We ran r2SCAN+rVV10 on LiSbF₆ [R3̄] and found that its ρ_calc is 4.19 g cm⁻³, its formation energy with respect to competing phases is -149 meV per atom and its cohesive energy is 3.99 eV/atom. We ran r2SCAN on K₃SbO₄ [P2/c] and found that its ρ_calc is 3.88 g cm⁻³, its formation energy with respect to competing phases is 37 meV per atom and its cohesive energy is 3.76 eV/atom. When matlockite (PbClF) [P4/nmm] is calculated with r2SCAN+rVV10, the ρ_calc is 7.24 g cm⁻³, the formation energy with respect to competing phases is -47 meV per atom and the cohesive energy is 3.86 eV/atom. When it is measured, the density is 7.12 g/cm³ (matlockite, microbalance). When NaOH [P2₁] is calculated with r2SCAN+rVV10, the ρ_calc is 2.34 g cm⁻³. Experimentally, NaOH (Cmcm) has a density of 2.03 g/cm³. When SmPdAl [P6̄2m] is calculated with r2SCAN, the ρ_calc is 7.65 g cm⁻³, the formation energy with respect to competing phases is 7 meV per atom and the DOS at the Fermi level is 0.62 per eV per atom. When Ti₄N₅ [C2/m] is calculated with PBE, the ρ_calc is 4.62 g cm⁻³, the formation energy with respect to competing phases is 33 meV per atom, the cohesive energy is 6.77 eV/atom and the DOS at the Fermi level is 0.22 per eV per atom. We ran rev-vdW-DF2 on K2CuTeCl2 [P4/nmm] and found that its ρ_calc is 3.14 g cm⁻³, its formation energy with respect to competing phases is 92 meV per atom and its DOS at the Fermi level is 0.34 per eV per atom. When KAg [R3̄m] is calculated with r2SCAN+rVV10, the ρ_calc is 3.01 g cm⁻³, the formation energy with respect to competing phases is 100 meV per atom, the cohesive energy is 1.94 eV/atom and the DOS at the Fermi level is 0.36 per eV per atom. When Nb is calculated with PBE, the ρ_calc is 8.51 g cm⁻³, the formation energy with respect to competing phases is -1 meV per atom, the cohesive energy is 6.99 eV/atom and the DOS at the Fermi level is 1.51 per eV per atom. Experimentally, it has a density of 8.6 g/cm³ (fibre) and a cohesive energy of 7.47 eV per atom (0 K). We ran r2SCAN on chalcopyrite CuBS₂ and found that its ρ_calc is 4.09 g cm⁻³, its formation energy with respect to competing phases is -16 meV per atom and its cohesive energy is 4.44 eV/atom. We ran r2SCAN on ordered K₀.₈Li₁.₂O [I4/mmm] and found that its ρ_calc is 2.56 g cm⁻³, its formation energy with respect to competing phases is 31 meV per atom and its cohesive energy is 3.43 eV/atom. When DyCuSi₃ [I4mm] is calculated with r2SCAN, the ρ_calc is 6.25 g cm⁻³ and the DOS at the Fermi level is 0.343 per eV per atom. When Ti6Ga2C5 [P-3m1] is calculated with r2SCAN, the ρ_calc is 5.19 g cm⁻³, the formation energy with respect to competing phases is 17 meV per atom, the cohesive energy is 6.39 eV/atom and the DOS at the Fermi level is 0.28 per eV per atom. When BPSe₂S₂ [P1] is calculated with r2SCAN+rVV10, the ρ_calc is 3.54 g cm⁻³ and the cohesive energy is 3.81 eV/atom. We ran PBE on BaW₂P₂ [I4/mmm] (no spin) and found that its ρ_calc is 8.95 g cm⁻³, its cohesive energy is 5.64 eV/atom and its DOS at the Fermi level is 0.52 per eV per atom. We ran r2SCAN+rVV10 on Na₂ThP₂ [P3̄m1] and found that its ρ_calc is 4.64 g cm⁻³ and its cohesive energy is 4.17 eV/atom.